Computed values

[TASK] orthorhombic WMnAl2O8 [Cmmm], Cd incorporated on the Al sublattice (Cd_Al), 1 out of 4: net μ_spin per cell = 4.997 μB, highest spin magnetic moment among all atomic sites = 3.087 μB
[PBEsol+SOC] orthorhombic SnRb2Te5 [Fmmm], As incorporated on the Te sublattice (As_Te) (6-fold site), 1 out of 20: net μ_spin per cell = 0.984 μB, highest spin magnetic moment among all atomic sites = 0.211 μB, maximum absolute site-resolved orbital moment m_orb = 0.002 μB
[rVV10] trigonal VZr2Hf2S10 [P3m1], Cl incorporated on the S sublattice (Cl_S) (site 2 of 10), 1 out of 30 (remark: doubtful: the moment doesn't fit the electron count, so bands are partly filled on this k-mesh): net μ_spin per cell = 2.748 μB, highest spin magnetic moment among all atomic sites = 1.183 μB
[rev-vdW-DF2] rhombohedral Mo2Se3Te [R3m], neutral Mo-on-Te antisite defect (Mo_Te), supercell of 24 atoms: net μ_spin per cell = 2.001 μB, highest spin magnetic moment among all atomic sites = 1.259 μB
[SCAN+rVV10] trigonal MoWS3Se [P-3m1], As incorporated on the Se sublattice (As_Se), 1 out of 6 (remark: doubtful): net μ_spin per cell = 0.355 μB, highest spin magnetic moment among all atomic sites = 0.072 μB
[r²SCAN+D3(BJ)-ATM] orthorhombic Cd3BeO4 [Pmn21], Cu incorporated on the Cd sublattice (Cu_Cd) (site 2 of 2), 1 out of 12: net μ_spin per cell = 1 μB, highest spin magnetic moment among all atomic sites = 0.661 μB
[PBEsol+D3(BJ)] monoclinic AlNaSe2 [C2/c], I incorporated on the Se sublattice (I_Se), 1 out of 16 (remark: doubtful: the moment doesn't fit the electron count, so bands are partly filled on this k-mesh): net μ_spin per cell = 0.889 μB, highest spin magnetic moment among all atomic sites = 0.183 μB
[DD-RSH-CAM] monoclinic Li4SeO5 [C2/c], Nb incorporated on the Se sublattice (Nb_Se), 1 out of 4: net μ_spin per cell = 1 μB
[SCAN+rVV10] LN-type TiZnO3, Gd incorporated on the Ti sublattice (Gd_Ti), 1 out of 8: net μ_spin per cell = 6 μB, highest spin magnetic moment among all atomic sites = 6.795 μB
[PBEsol] orthorhombic ScYO3 [Imma], Ba incorporated on the Y sublattice (Ba_Y), 25% Ba substitution (remark: doubtful: the moment doesn't fit the electron count, so bands are partly filled on this k-mesh): net μ_spin per cell = 0.861 μB, highest spin magnetic moment among all atomic sites = 0.306 μB
[LDA+U] orthorhombic TaLaO4, Gd incorporated on the La sublattice (Gd_La), 1 out of 4: net μ_spin per cell = 7 μB, highest spin magnetic moment among all atomic sites = 6.859 μB
[r²SCAN+rVV10] trigonal VTa2O6 [P-31m], neutral interstitial vanadium, supercell of 27 atoms: net μ_spin per cell = 10 μB, highest spin magnetic moment among all atomic sites = 2.433 μB
[N12] ZrSnPtS6 [P3m1], Sb substituting for S (site 2 of 6), 1 in 24 (remark: doubtful): net μ_spin per cell = 0.308 μB, highest spin magnetic moment among all atomic sites = 0.058 μB
[r²SCAN+D3(BJ)] RbBrCl2 [R-3m], neutral Cl vacancy, 48-atom cell: net μ_spin per cell = 1 μB, highest spin magnetic moment among all atomic sites = 0.417 μB
[BEEF-vdW] tetragonal Ta2NiO6 [P42/mnm], Sn incorporated on the Ni sublattice (Sn_Ni), 1 out of 4: net μ_spin per cell = 4.009 μB, highest spin magnetic moment among all atomic sites = 1.370 μB
[LDA] RbK3Cu2As2 [Pm], neutral As vacancy (8-fold site), 32-atom cell (remark: doubtful): net μ_spin per cell = 0.001 μB, highest spin magnetic moment among all atomic sites = 0.000 μB
[optB88-vdW] 3C-AlN, Na incorporated on the Al sublattice (Na_Al), 1 out of 27: net μ_spin per cell = 1.999 μB, highest spin magnetic moment among all atomic sites = 0.265 μB
[r²SCAN+rVV10] trigonal NbLiO3, K incorporated on the Nb sublattice (K_Nb), 12.5% K substitution: net μ_spin per cell = 4 μB, highest spin magnetic moment among all atomic sites = 0.829 μB
[r2SCAN] trigonal BiSrCsBr6 [P312], neutral Br vacancy (V_Br), supercell of 27 atoms: net μ_spin per cell = 1 μB, highest spin magnetic moment among all atomic sites = 0.430 μB
[r2SCAN] rhombohedral RuBa3NaO6 [R-3c], Co incorporated on the Ru sublattice (Co_Ru), 1 out of 4 (remark: not the ground state): net μ_spin per cell = 11 μB, highest spin magnetic moment among all atomic sites = 1.769 μB
[r2SCAN] BaMoO3 [R-3m], neutral Mo vacancy (site 1 of 2), 30-atom cell (remark: doubtful): net μ_spin per cell = 4 μB
[mTASK] monoclinic AlSCl [P21/m], Hg incorporated on the Al sublattice (Hg_Al), 1 out of 8: net μ_spin per cell = 0.998 μB, highest spin magnetic moment among all atomic sites = 0.504 μB
[r2SCAN] Cd3Zn5S5Se3 [Pm], P substituting for Se (next to 3 Cd and 1 Zn), 1 in 6 (remark: doubtful: the moment doesn't fit the electron count, so bands are partly filled on this k-mesh): net μ_spin per cell = 0.777 μB, highest spin magnetic moment among all atomic sites = 0.243 μB
[PBEsol] trigonal GaNbF6 [P312], neutral F vacancy (V_F), supercell of 24 atoms: net μ_spin per cell = 1 μB
[LDA] B4 MgSe, Bi incorporated on the Se sublattice (Bi_Se), 1 out of 36: net μ_spin per cell = 1.004 μB, highest spin magnetic moment among all atomic sites = 0.422 μB
[r²SCAN+D4] trigonal Cd2OS [P3m1], neutral Cd vacancy (V_Cd) (next to 3 O and 1 S), supercell of 36 atoms (remark: doubtful: the moment doesn't fit the electron count, so bands are partly filled on this k-mesh): net μ_spin per cell = 1 μB, highest spin magnetic moment among all atomic sites = 0.101 μB
[TASK] 2H-CrS2, Al incorporated on the Cr sublattice (Al_Cr), 1 out of 8 (remark: doubtful: the moment doesn't fit the electron count, so bands are partly filled on this k-mesh): net μ_spin per cell = 13.2 μB, highest spin magnetic moment among all atomic sites = 2.687 μB
[LDA] orthorhombic ZnCdS2 [Pmm2], neutral Zn vacancy (V_Zn) (site 1 of 2), supercell of 24 atoms (remark: doubtful: the moment doesn't fit the electron count, so bands are partly filled on this k-mesh): net μ_spin per cell = 1.339 μB, highest spin magnetic moment among all atomic sites = 0.300 μB
[r2SCAN] cubic Cs4Cl3Br [Pm-3m], Se incorporated on the Br sublattice (Se_Br), 1 out of 4: net μ_spin per cell = 1 μB
[r2SCAN] tetragonal Ga2S2Te [I41md], Ca incorporated on the Ga sublattice (Ca_Ga), 25% Ca substitution: net μ_spin per cell = 1 μB, highest spin magnetic moment among all atomic sites = 0.305 μB
[r2SCAN] K2NiF4-type Ca2SiO4, Ta incorporated on the Ca sublattice (Ta_Ca), 1 out of 10: net μ_spin per cell = 3 μB
[PBEsol] monoclinic ZrO2 [C2/m], neutral Zr vacancy (V_Zr) (site 1 of 2), supercell of 36 atoms: net μ_spin per cell = 4 μB, highest spin magnetic moment among all atomic sites = 0.672 μB